Computed values

Calculations on B₂CoNi (space group Pmn2₁) with PET-OMat-S (machine-learned potential) (remark: without LO-TO splitting) yield a highest zone-center phonon of 723 cm⁻¹.
Calculations on AlFeO₄ (space group P2₁/c) with DFT (r2SCAN) (remark: not the ground state; without LO-TO splitting) yield a highest zone-center phonon of 791 cm⁻¹.
Calculations on CdHgZn2S4 (space group P-42m) (+5.4% shear strain between [110] and [001]) with DFT (r2SCAN) (remark: without LO-TO splitting) yield a highest zone-center phonon of 306 cm⁻¹.
With GFN1-xTB (tight binding), we obtain for Al₆As₇Ga (space group R3m) (remark: without LO-TO splitting) a highest zone-center phonon of 373 cm⁻¹.
With DFT (r2SCAN), we obtain for TaC (space group Cmcm) (remark: without LO-TO splitting) a highest zone-center phonon of 604 cm⁻¹.
Calculations on strontium telluride (SrTe) (space group P6₃/mmc) (at 1.5 GPa) with PET-MAD-S 1.6 (machine-learned potential) (remark: without LO-TO splitting) yield a highest zone-center phonon of 172 cm⁻¹.
With hybrid DFT (HSE06), we obtain for ordered PbSnSeTe₀.₅S₀.₅ (space group Cm) (-0.8% uniaxial strain along [010]) (remark: without LO-TO splitting) a highest zone-center phonon of 180 cm⁻¹.
Calculations on Y2MnRe3Al4C2 (space group Fmmm) (on the lattice of Y2MnFe3Al4C2) with DFT-PBEsol (remark: without LO-TO splitting) yield a highest zone-center phonon of 1094 cm⁻¹.
Calculations on InTi₃Zn₂ (space group Cmmm) with DFT-PBEsol (remark: without LO-TO splitting) yield a highest zone-center phonon of 263 cm⁻¹.
With DFT-PBEsol, we obtain for Li7TaO6 (space group R3) (-1.5% biaxial strain in the (11-20) plane) (remark: without LO-TO splitting) a highest zone-center phonon of 754 cm⁻¹.
With PET-OMat-S+D3(BJ) (machine-learned potential), we obtain for GaPSeSi (space group P3m1) (remark: without LO-TO splitting) a highest zone-center phonon of 472 cm⁻¹.
Calculations on B₂InP₃ (space group P3m1) with DFT-PBEsol (remark: without LO-TO splitting) yield a highest zone-center phonon of 817 cm⁻¹.
With MEAM (force field), we obtain for MoPt2 (space group Immm) (-1.5% uniaxial strain along [100]) (remark: without LO-TO splitting) a highest zone-center phonon of 203 cm⁻¹.
Calculations on CuCdScS3 (space group Cm) (on the lattice of CuCdGaS3) with DFT (r2SCAN) (remark: without LO-TO splitting) yield a highest zone-center phonon of 409 cm⁻¹.
Calculations on ordered In₀.₅Al₀.₅P₀.₇₅Sb₀.₂₅ (space group Cm) (on the lattice of In2Al2As3Sb) with SevenNet-l3i5 (machine-learned potential) (remark: without LO-TO splitting) yield a highest zone-center phonon of 360 cm⁻¹.
Calculations on VRu3 (space group P63/mmc) with DFT (r2SCAN) (remark: without LO-TO splitting) yield a highest zone-center phonon of 250 cm⁻¹.